At the r2SCAN meta-GGA level, CuBe [Pm-3m] shows a QTAIM atomic charge of Be at the site neighbouring 8 Cu and 6 Be of 1.41 e and a QTAIM atomic charge of Cu at the site neighbouring 8 Be and 6 Cu of -1.41 e.
According to r2SCAN meta-GGA, vacancy-mediated migration of Be in rhodium silicide (RhSi) [Pnma] (substitutional on the Si site, paired with a Si vacancy, b < a < c setting) has a net atomic charge of Be from Bader analysis, lowest-energy state of 1.50 e, a μ(Be) in the lowest-energy state of 0 μB, a ΔV_rel (ground state) of -7.9 Å³, a nearest beryllium-rhodium separation in the lowest-energy state of 2.40 Å and a nearest beryllium-silicon separation in the lowest-energy state of 2.57 Å.
At the r2SCAN meta-GGA level, a Be-on-Ir substitution in iridium monosilicide (IrSi) [Pnma] shows a net Bader charge of beryllium of 1.57 e, a Be site moment, m(Be) of 0 μB, a relaxation volume of -0.9 Å³, a shortest Be-Si interatomic distance of 2.34 Å and a shortest Be-Ir interatomic distance of 2.58 Å.
According to r2SCAN meta-GGA, a pair made of a F-on-O substitution and a F-on-O substitution in wurtzite beryllium oxide (defect charge of 0) (remark: leaves out electrons in basins with no nucleus) has a Bader partial charge q on one beryllium atom lying 1.4 Å from the defect center of 1.62 e, a Bader partial charge q on one beryllium atom lying 2.0 Å from the defect center of 1.74 e, a Bader partial charge q on one beryllium atom lying 2.1 Å from the defect center of 1.73 e, a Bader charge of one Be atom 2.2 Å from the defect center (lower value of the 2 types at that distance) of 1.64 e, a Bader charge of one Be atom 2.2 Å from the defect center (higher value of the 2 types at that distance) of 1.73 e and a mean Bader charge per atom for 2 O atoms lying 2.4 Å from the defect center of -1.71 e.
At the r2SCAN meta-GGA level, vacancy-mediated migration of Be in platinum dialuminide (PtAl2) [Fm-3m] (occupying the Al lattice site, associated with a missing Al atom) shows a QTAIM (Bader) net atomic charge of Be at the saddle point of 1.50 e, a μ(Be) at the transition state of 0 μB, a transition-state relaxation volume of -10.4 Å³, a d_min(Be-Pt) at the TS of 2.46 Å and a d_min(Be-Al) at the TS of 2.83 Å.